Within r2SCAN+rVV10, orthorhombic ordered Sr$_{0.75}$Ca$_{0.25}$S (space group Cmmm, #65) is found to have a magnetic moment per atom of 0.00 Bohr magnetons per atom.

Within r2SCAN, orthorhombic NaPb$_{2}$S$_{3}$ (space group Immm, #71) is found to have a magnetic moment per atom of 0.00 Bohr magnetons per atom.

trigonal Mn$_{5}$Co$_{6}$Ga (space group P$\bar{3}$m1, #164) was studied in r2SCAN, where its magnetic moment per atom equals 0.00 Bohr magnetons per atom.

As measured, Y2Co7B3 (P6/mmm) has a saturation moment per atom of 0.11 μB. Within r2SCAN, hexagonal Y$_{2}$Co$_{7}$B$_{3}$ (space group P6/mmm, #191) is found to have a magnetic moment per atom of 0.47 Bohr magnetons per atom.

Within r2SCAN, chalcopyrite AgAlSe$_{2}$ is found to have a magnetic moment per atom of 0.00 Bohr magnetons per atom.

monoclinic Ba$_{2}$VO$_{4}$ (space group P2$_{1}$/c, #14) was studied in r2SCAN (remark: the magnetic order is undecided), where its magnetic moment per atom equals 0.14 Bohr magnetons per atom.

Within r2SCAN, tetragonal Sr$_{3}$Rh$_{2}$O$_{7}$ (space group I4/mmm, #139) (remark: the magnetic order is undecided) is found to have a magnetic moment per atom of 0.18 Bohr magnetons per atom.

Within r2SCAN, cubic K$_{3}$AlF$_{6}$ (space group Fm$\bar{3}$m, #225) is found to have a magnetic moment per atom of 0.00 Bohr magnetons per atom.